Simulation summary

According to r2SCAN meta-GGA, PrPtSi (space group I41md) has a calculated density of 9.30 g cm⁻³, an energy relative to competing phases of -60 meV per atom and a D(EF) of 0.67 per eV per atom.

According to DFT (PBEsol), the N6Ta5(11-20) surface (space group P63/mcm) has a surface energy σ of 2.46 J/m2.

According to HSE06, as a correction to r²SCAN, the Ge4O9Sr(10-10) surface (space group P321) (remark: a learned potential puts a cut that couldn't be used 0.25 J/m² lower) has an E_vac − EC (HSE06) of 3.95 eV and a HSE06 ionisation potential (IP) for the lowest-energy facet of 9.17 eV.

According to r2SCAN meta-GGA, the Hf6N3Zn(30-1) surface (space group P21/m) has a WF of 4.02 eV.

According to DFT (PBEsol), the B2Nb3(100) surface (space group P4/mbm) has a WF of 3.94 eV. Experiment gives B2Nb3 (P4/mbm) a work function of 3.37 eV (298 K).

At the r²SCAN+U level, CaV4O10 (space group Pmm2) shows a highest magnetic moment on any atom of 0.69 μB, a spontaneous magnetization of 0.00 T and an energetic preference for ferromagnetism over the lowest-lying alternative ordering of -23 meV per magnetic atom.

At the HSE06 hybrid DFT level, rhombohedral AlBiO3 (space group R3c) shows a computed smallest direct band-gap energy Eg,dir of 4.11 eV and a bandgap calculated with spin–orbit coupling (SOC) of 3.67 eV.

At the r2SCAN meta-GGA level, the (100) surface of AgPd2PtS4 (space group P42/m) shows a surface energy σ of 0.86 J/m2.

At the r2SCAN meta-GGA level, Se4VW (space group P-6m2) shows a mean atomic volume of 21.7 Å^3/atom.

According to r2SCAN meta-GGA, the (20-21) surface of TmZr5 (space group P-62m) has a surface energy σ of 1.76 J/m2.

At the r2SCAN meta-GGA level, the (103) surface of NdNi2Ge2 (space group I4/mmm) (no spin) shows a WF of 4.03 eV.

At the r2SCAN meta-GGA level, NiY2Zn (space group Fm-3m) shows a calculated density of 6.03 g cm⁻³, an energy relative to competing phases of 51 meV per atom, an energy of cohesion of 3.92 eV per atom and a D(EF) of 0.54 per eV per atom.

At the r2SCAN meta-GGA level, the alpha-B(10-11) surface shows a surface energy σ of 2.49 J/m2.

At the r2SCAN meta-GGA level, the Au2Cd3(10-10) surface (space group R-3m) shows a surface energy σ of 0.70 J/m2.

At the r2SCAN meta-GGA level, Pd15Se32V (space group P-1) shows an incompressibility of 54 GPa.

According to r2SCAN meta-GGA, GdO3Sc (space group Pnma) has an elongation of the equilibrium crystal shape of 1.07, a flatness of the equilibrium crystal habit of 1.03, a ⟨γ⟩_Wulff of 1.37 J/m2 and a ΔEf (5 nm particle) of -3.659 eV per atom.

According to r2SCAN meta-GGA, CsErZnSe3 (space group Cmcm) (remark: 4f moments left out) has a magnetization M of 0.00 μB per atom.

At the r2SCAN meta-GGA level, the Ba3Hf2Se7(110) surface (space group I4/mmm) shows a surface energy σ of 0.49 J/m2.

According to r²SCAN+rVV10, ordered Hf0.2Ti0.8Te2 (space group P-3m1) has a computed band gap of 0.00 eV.

According to r2SCAN meta-GGA, the AuSnTi6(312) surface (space group Pm-3) has a surface energy σ of 2.01 J/m2.

At the r2SCAN meta-GGA level, Ac3CoO6 (space group Cmc21) shows a shear modulus G of 38 GPa and a modulus of elasticity of 102 GPa.

According to r²SCAN+rVV10, La4Rh3 (space group I-43d) has a calculated density of 8.07 g cm⁻³, an energy relative to competing phases of -11 meV per atom, an energy of cohesion of 5.62 eV per atom and a D(EF) of 0.72 per eV per atom.

At the r2SCAN meta-GGA level, GaSnSr (space group P63/mmc) shows a shear modulus G of 30 GPa and a modulus of elasticity of 73 GPa.

At the r2SCAN meta-GGA level, the (110) surface of Ta3Si4 (space group I4/mmm) shows a WF of 4.18 eV.